{"compound": "tetragonal MgTl2Br4", "space_group": "I4/mmm", "method": "r2SCAN+rVV10", "calculated band gap E_g [eV]": 3.43}
{"compound": "orthorhombic NH4NO2", "space_group": "Imm2", "method": "DD-r2SCANH", "calculated band gap E_g [eV]": 8.02}
{"compound": "monoclinic InBaKBr4", "space_group": "Cc", "method": "G0W0 with spin-orbit coupling", "calculated band gap E_g [eV]": 5.01}
{"compound": "orthorhombic ZnLuKPo3", "space_group": "Cmcm", "method": "r2SCAN+rVV10", "calculated band gap E_g [eV]": 1.17}